Simulation summary

gas-phase dissociation SnCl2(NMe3) → SnCl(NMe3) + Cl
functional: r2SCAN-D4//ωB97X-D3(BJ)
remark: not checked against measurements
bond dissociation energy (BDE) at 0 K: 4.18 eV

otherwise hydrogen-terminated Si(110) surface, band of the Si-H stretch of SiH bonded to Ge and two Si (one mode per cell) at the reacting site after the step SiH2Cl* → SiH* + HCl(g) (at two bonded surface atoms (Ge-SiH2Cl and Ge-H)), slab model with a cell area of 1.3 nm²
functional: DFT-PBEsol
remark: not checked against measurements; the product may have lower forms
infrared band strength per cell for out-of-plane polarisation: 6.0 km/mol

InP(100)-(2×2), ending in P dimers with one H each, etch step *PH + HF(g) → F (on 2 In) + *PH-H (HF splitting its H-F bond), in-plane supercell area: 1.39 nm2
functional: transition-state theory on ωB97M-V//r2SCAN+rVV10
remark: not checked against measurements
base-10 logarithm of the forward rate per unoccupied site in s⁻¹, from the gas at 1 Torr, 25 °C: -3.3
base-10 logarithm of the forward rate per unoccupied site in s⁻¹, from the gas at 1 Torr, 250 °C: -0.7
base-10 logarithm of the forward rate per unoccupied site in s⁻¹, from the gas at 1 Torr, 600 °C: 0.8
base-10 logarithm of the forward rate constant in s⁻¹ at 25 °C, with the adsorbed state as the initial state: 0.5
base-10 logarithm of the forward rate constant in s⁻¹ at 250 °C, with the adsorbed state as the initial state: 5.2
base-10 logarithm of the forward rate constant in s⁻¹ at 600 °C, with the adsorbed state as the initial state: 7.7

aqueous conversion of [VOF(OH)2] (tetrahedral, singlet) to [VO2F(H2O)3] (octahedral, singlet), equation balanced using liquid H2O
functional: ωB97M-V/SMD//B3LYP-D4 with 12 explicit outer waters and a learned potential's vibrations
remark: not checked against measurements; unsure by about 10 kJ/mol; a species often fell apart among outer waters
standard Gibbs energy difference (products − reactants) at 25 °C: 8.0 kJ mol⁻¹